## (100)-oriented GaAl$_2$PSb$_2$ surface in Imm2, 8.4 Å thick film
LDA results
electron affinity: 4.3 eV

## GeAs$_2$Te$_4$ in R$\bar{3}$m, C substitutional on As, 1 out of 8
rev-vdW-DF2 results
remark: doubtful: two programs disagree under rev-vdW-DF2
substitution energy: 3.6 eV

## MgCdSTe in P3m1, neutral O interstitial, supercell of 36 atoms
PBEsol results
largest shift of a host atom: 0.706 Å

## lanthanum disilicate (La$_2$Si$_2$O$_7$) in C2/m, (110) slab, 11.4 Å thick film
HISS results
computed smallest direct gap: 6.059 eV